{"compound": "amorphous InGaZnO4", "system": "O atom (bonded to 3 Ga and 1 Zn; 2.75 Å from the defect) at an O vacancy (charge +2; the missing O was bonded to 1 In, 2 Ga and 1 Zn; nearest metals Ga at 2.3 Å, In at 2.4 Å, Ga at 2.5 Å, Ga at 2.8 Å and Zn at 2.9 Å)", "method": "LAK on r2SCAN geometries", "remark": "such values missed their lab check; a learned potential made the glass", "¹⁷O quadrupole coupling C_Q (eQV_zz/h) [MHz]": -2.93}